DFT results

## perovskite-type BaSnO3, (001) film at +3% biaxial strain, space group Fmmm
GGA-PBEsol results
remark: not checked against measurements; its symmetry isn't settled
lowest Γ-point optical phonon frequency (20-atom cell, no LO-TO splitting): 27 cm⁻¹
highest optic-mode wavenumber at the Brillouin-zone centre (cell of 20 atoms, LO–TO splitting omitted): 694 cm⁻¹

## Ge-substituted rutile TiO2 (1 Ge_Ti per 8-f.u. cell), (001) film at -2% biaxial strain, space group C2/m
GGA-PBEsol results
remark: not checked against measurements
lowest Γ-point optical phonon frequency (24-atom cell, no LO-TO splitting): 61 cm⁻¹
highest optic-mode wavenumber at the Brillouin-zone centre (cell of 24 atoms, LO–TO splitting omitted): 833 cm⁻¹

## perovskite-type SrTiO3, (111) film at -3% biaxial strain, space group C2/m
GGA-PBEsol results
remark: not checked against measurements
lowest Γ-point optical phonon frequency (20-atom cell, no LO-TO splitting): 49 cm⁻¹
highest optic-mode wavenumber at the Brillouin-zone centre (cell of 20 atoms, LO–TO splitting omitted): 857 cm⁻¹

## anatase-type TiO2 with Ti-site co-doping by 1 Ba and 2 Ta per 8 formula units, lowest arrangement found, stress-free, space group P2
GGA-PBEsol results
remark: not checked against measurements
lowest Γ-point optical phonon frequency (24-atom cell, no LO-TO splitting): 51 cm⁻¹
highest optic-mode wavenumber at the Brillouin-zone centre (cell of 24 atoms, LO–TO splitting omitted): 920 cm⁻¹